DFT results

Zn2SnSiN4 (space group I-4), holes in the valence band by HSE06 with spin–orbit coupling -> S (300 K, doping 1e+18 cm⁻³) 680 uV/K, S (300 K, doping 1e+19 cm⁻³) 483 uV/K, S (300 K, doping 1e+20 cm⁻³) 295 uV/K, S (300 K, doping 1e+21 cm⁻³) 153 uV/K
LiBeSb (space group P63mc), electrons by r²SCAN with spin–orbit coupling (remark: The undoped crystal's own electrons and holes change the coefficient by 10 μV/K or more up to 10¹⁸ per cm³ at 900 K, and the second set's often at heavier doping and lower temperature too. Those values hang on the gap, and on giving electrons and holes the same relaxation time. r2SCAN usually makes a gap too narrow. HSE06 gives these bands a gap of 1.12 eV) -> S (900 K, doping 1e+18 cm⁻³) -633 uV/K, S (900 K, doping 1e+19 cm⁻³) -514 uV/K, S (900 K, doping 1e+20 cm⁻³) -321 uV/K, S (900 K, doping 1e+21 cm⁻³) -159 uV/K
Cd4SeS3 (space group R3m) by r²SCAN+rVV10 -> theoretical E_g (direct) 1.16 eV
SrPtSi (space group P213) by r²SCAN with spin–orbit coupling (remark: The undoped crystal's own electrons and holes change the coefficient by 10 μV/K or more up to 10²¹ per cm³ at 300 K, up to 10²¹ at 600 K and up to 10²¹ at 900 K, and the second set's often at heavier doping and lower temperature too. Those values hang on the overlap, and on giving electrons and holes the same relaxation time. HSE06 gives these bands no gap) -> 300 K conductivity-to-relaxation-time ratio (undoped) 140 ×10¹⁸ per Ω m s, 600 K conductivity-to-relaxation-time ratio (undoped) 140 ×10¹⁸ per Ω m s, 900 K conductivity-to-relaxation-time ratio (undoped) 140 ×10¹⁸ per Ω m s
ZnIn3AsSe4 (space group P1) by r²SCAN+rVV10 and r²SCAN (remark: signs depend on the cell's orientation) -> piezoelectric coefficient d31 1.3 pC/N, piezoelectric coefficient d32 0.0 pC/N, piezoelectric coefficient d33 -0.4 pC/N, piezoelectric coefficient d34 1.6 pC/N, piezoelectric coefficient d35 -3.5 pC/N, piezoelectric coefficient d36 4.0 pC/N
ZrBeSi (space group P63/mmc) by HSE06 with spin–orbit coupling -> undoped electrical conductivity over relaxation time along the a axis at 300 K 100 ×10¹⁸ per Ω m s, undoped electrical conductivity over relaxation time along the a axis at 600 K 120 ×10¹⁸ per Ω m s, undoped electrical conductivity over relaxation time along the a axis at 900 K 150 ×10¹⁸ per Ω m s, intrinsic c-axis conductivity per unit relaxation time (σ_c/τ) at T = 300 K 120 ×10¹⁸ per Ω m s, intrinsic c-axis conductivity per unit relaxation time (σ_c/τ) at T = 600 K 140 ×10¹⁸ per Ω m s, intrinsic c-axis conductivity per unit relaxation time (σ_c/τ) at T = 900 K 160 ×10¹⁸ per Ω m s
Zn2WO4 (space group C2/c) by r²SCAN+U (remark: without LO-TO splitting) -> ω_max(Γ) 877 cm^-1
corundum-type In2O3 (space group R-3c), at 300 K by DFT-r2SCAN -> median mean free path of heat-carrying phonons 110 nm, κ-weighted median phonon speed 3.0 km s⁻¹, median τ_ph (heat carriers) 31 ps
Cu2Ga2Se3S (space group C2), CB electrons by r²SCAN with spin–orbit coupling (remark: The undoped crystal's own electrons and holes change the coefficient by 10 μV/K or more up to 10¹⁸ per cm³ at 900 K, and the second set's often at heavier doping and lower temperature too. Those values hang on the gap, and on giving electrons and holes the same relaxation time. r2SCAN usually makes a gap too narrow. HSE06 gives these bands a gap of 1.51 eV) -> S (600 K, doping 1e+18 cm⁻³) -307 uV/K, S (600 K, doping 1e+19 cm⁻³) -136 uV/K, S (600 K, doping 1e+20 cm⁻³) -46 uV/K
I-copper tungsten selenide by r²SCAN+rVV10 -> average volume per atom 23 Å³ per atom
BiCo2BP2O10 (space group P21/m) by DFT-HSE06 -> ε_inf 3.41, refractive index 1.85, birefringence Δn 0.052, sub-gap reflectivity R 0.088, electronic dipole polarizability 18.6 Å³ per formula unit
RbAl(SeO4)2 (space group P-3m1) by DFT-r2SCAN (remark: has imaginary modes; without LO-TO splitting) -> ω_max(Γ) 1033 cm^-1
lutetium orthoniobate (space group C2/m) by DFT-r2SCAN -> maximum phonon frequency 970 cm^-1, highest longitudinal-optic mode frequency at the Brillouin zone centre 970 cm^-1, average phonon frequency 350 cm^-1, Debye characteristic temperature from the first moment of the phonon spectrum 672 K, largest gap in the vibrational density of states (VDOS) 0 cm^-1, zero-point energy 65.2 meV per atom
Mn(dca)2 (space group P42/mnm) by DFT-r2SCAN -> dω_max/dP 4.3 cm-1/GPa, mode Grüneisen parameter of the highest-frequency phonon 0.03, smallest Gruneisen parameter of phonon modes at 50 cm-1 and above -2.3, elastic bulk modulus 18 GPa
Ba2RhO4 (space group I41/acd) by DFT-r2SCAN -> average vibrational frequency of the barium atoms 109 cm^-1, average vibrational frequency of the rhodium atoms 230 cm^-1, average vibrational frequency of the oxygen atoms 326 cm^-1
Cu3SbS4 (space group Pmn21), electrons by r²SCAN with spin–orbit coupling (remark: The undoped crystal's own electrons and holes change the coefficient by 10 μV/K or more up to 10¹⁹ per cm³ at 300 K, up to 10²⁰ at 600 K and up to 10²¹ at 900 K, and the second set's often at heavier doping and lower temperature too. Those values hang on the gap, and on giving electrons and holes the same relaxation time. r2SCAN usually makes a gap too narrow. HSE06 gives these bands a gap of 0.49 eV) -> S (300 K, doping 1e+18 cm⁻³) -96 uV/K, S (300 K, doping 1e+19 cm⁻³) -134 uV/K, S (300 K, doping 1e+20 cm⁻³) -140 uV/K, S (300 K, doping 1e+21 cm⁻³) -58 uV/K